Calculations on Mg15SnTe16 (space group I-43m, #217) with r2SCAN meta-GGA yield a magnetic moment of 0.00 μ_B/atom.
Calculations on Mg4Al6O12Te (space group I-43m, #217) with r2SCAN meta-GGA yield a volume of 14.3 Å³/atom.
With r2SCAN meta-GGA, we obtain for the (201) HfZr2S surface (space group P4_2/n, #86) a γ_surf of 1.58 J/m².
With r2SCAN meta-GGA, we obtain for Li2Zr9C6O6 (space group C2/m, #12) a B_0 of 129 GPa.
With HSE06 hybrid DFT, we obtain for Mg16Zr7SbO32 (space group P2/m, #10) a calculated electronic band gap of 2.31 eV.
Calculations on the (01-12) surface of MnAuS2 (space group R-3m) with r2SCAN meta-GGA yield a work function φ of 5.49 eV.
With r²SCAN+D4, we obtain for Li9B10C10 (space group R-3m, #166) an E_form of -0.38 eV atom⁻¹.
Calculations on the (0001) Ag3HgAl2 surface (space group P-6m2, #187) with r2SCAN meta-GGA yield a γ_surf of 0.72 J/m².